We ran DFT-r2SCAN on a neutral interstitial lithium atom in ordered PbS0.4Se0.4Te0.2 (Cm) (30-atom simulation cell, with respect to the elemental phases) and found that its defect formation enthalpy ΔH_f is -0.34 eV.
We ran TPSSh on Cd3Hg2Se2Te3 (Cm) and found that its computed largest energy gap near the Fermi level is 0.679 eV and its computed ε(lowest unoccupied) − ε(highest occupied) is 0.679 eV.
We ran DFT-r2SCAN on a neutral gold vacancy defect in CrAuF6 (R-3) (calculated in a cell of 32 atoms) and found that its average outward movement of the atoms coordinating the defect site is 0.095 Å and its max. displacement of host atoms is 0.144 Å.
We ran HSEsol on a calcium atom occupying a strontium lattice site in Sr3Ni4Sb4 (I-42m) (1/9 substitution) and found that its near-Fermi-level density of states (DOS, window half-width ≈ 0.4 eV) is 0.395 states/eV per atom.
We ran DFT-r2SCAN on Ag2SiSe3 (P21/c) and found that its electron band mass is 0.17 mₑ.
We ran DFT-PBEsol on V16ON (Cmmm) and found that its compression modulus is 217 GPa.
When a 2D slab of YFBr2 (Immm) (1 ML) is calculated with HSE06+D3, the computed E_gap is 5.05 eV.
We ran N12 on a neutral O vacancy in Ba2ZrPdO6 (Fm-3m) (40-atom cell, from the pure elements) and found that its defect formation enthalpy ΔH_f is 2.18 eV.
When a neutral selenium vacancy defect (site 1 of 4) in ordered Cd0.75Zn0.25Se (Pm) (calculated in a cell of 32 atoms) is calculated with evGW@r²SCAN, the computed largest energy gap near the Fermi level is 2.564 eV and the computed ε(lowest unoccupied) − ε(highest occupied) is 2.564 eV.
We ran HSEsol on iron(II) niobate (C2/m) and found that its largest atomic spin magnetic moment is 3.548 Bohr magnetons. Experiment gives FeNb2O6 (Pbcn) an ordered moment of 3.87 μB (for Fe, 4.2 K).
We ran DFT-PBEsol on the Mn2TiS4 (010) surface (C2/m) (8.2 Å thick layer) and found that its E_surf is 0.86 J/m^2.
We ran PET-OMat-S (machine-learned potential) on Sn3GeSi9C (Cm) and found that its Hill-averaged shear modulus G_H is 40.78 GPa, its E_Hill is 102.7 GPa, its highest Γ-point phonon frequency of the simulation cell is 677.0 cm-1, its mixing energy relative to Ge4Si9C and Sn4Si9C in the Cm structure is 7.610 meV/atom, its VRH Poisson's ratio is 0.259 and its polycrystalline longitudinal sound velocity is 5.721 km s⁻¹.
When the (100) surface of W5Ag3 (Immm) (6.7 Å film) is calculated with DFT-HSE06, the computed E_gap is 0.00 eV.
When a neutral cadmium vacancy defect (site 1 of 2) in Cd4Hg2SSe5 (R3) (24-atom simulation cell, with respect to the elemental phases) is calculated with DFT-PBEsol, the defect formation enthalpy ΔH_f is 3.21 eV.
We ran vdW-DF2 on ordered AlP0.2As0.2Sb0.6 (Imm2) and found that its computed E_gap is 1.18 eV.
We ran DFT-PBEsol on MoW2Mn6Si3 (C2/m) and found that its compression modulus is 287 GPa.